Simulation summary

Within r2SCAN, Co2 Hf1 Zn1 Zr1 (space group Imm2) is found to have a principal EFG component Vzz at the Hf site of 5.27 ×10²¹ V/m², an asymmetry parameter of the electric field gradient at Hf of 0.49, a size of the Hf NMR quadrupolar coupling CQ of 429 MHz, a highest NQR transition frequency for Hf of 89.7 MHz, a principal EFG component Vzz at the Zr site of 2.07 ×10²¹ V/m² and an asymmetry parameter of the electric field gradient at Zr of 0.70.

RbPHS3 (space group C2/m) was studied in r2SCAN, where its DOS effective mass md* of the conduction band equals 0.61 m0, its conduction band effective density of states Nc at 300 K equals 1.2e+19 cm^-3, its energy of the next conduction band above the lowest one equals 0.22 eV, its hole effective mass mh* equals 1.3 m0, its hole DOS effective mass equals 1.7 m0 and its Nv at 300 K equals 5.8e+19 cm^-3.

C6H8BaO10S2 (space group P-1) was studied in r2SCAN+rVV10, where its slope of Eg versus pressure equals -59.2 meV/GPa, its computed hydrostatic deformation potential of the gap (dE_g/dlnV) equals 2.08 eV, its computed rate of change of the minimum vertical gap with the natural logarithm of volume equals 1.69 eV and its inverse volume compressibility equals 35.1 GPa.

Within r2SCAN, Cu1 Er1 P2 (space group Pnma) is found to have an elastic stiffness C44 of 75.8 GPa, an elastic stiffness C55 of 70.6 GPa and an elastic stiffness C66 of 69.0 GPa.

Within r2SCAN, As6 Pd1 Ru1 (space group C2/m) is found to have a Drude plasma energy ħΩ_p of 0.66 eV, a square root of the mean-square Fermi velocity of 3.52 ×10⁵ m/s, a λ × ρ0 of 428 ×10⁻¹⁶ Ω m², a minimum plasma frequency of 0.59 eV, a maximum plasma frequency of 0.71 eV and a ρ × λ (best axis) of 363 ×10⁻¹⁶ Ω m².

Within r2SCAN+rVV10 shifted to the HSE06 gap, C₁₂H₈Cl₄N₂ (space group C2/c) is found to have a long-wavelength refractive index of 1.92, an electronic dielectric constant of 3.68, an optical constant n at 589 nm of 2.00, a long-wavelength birefringence of 0.479, a birefringence at 589 nm of 0.575 and a V-number of 15.

Within r2SCAN, Ca1 La4 Y4 (space group P1̄) is found to have a cell volume per atom of 36.6 Å³ per atom.

Al18 Mg3 Ta2 (space group Fd3̄m) was studied in r2SCAN, where its average Bader volume per Mg atom equals 7.3 Å³, its average Bader volume per Ta atom equals 29.8 Å³ and its average Bader volume per Al atom equals 17.6 Å³.